First-principles data

crystal	space group	method	result	measured
Ag2W2NbTa3	Pmm2	HISS+SOC	theoretical band-gap energy 0.00 eV	-
GeP	R3m	rev-vdW-DF2	formation energy from the elements 0.01 eV atom⁻¹	GeP (C2/m): formation enthalpy -21 kJ/mol (298.15 K)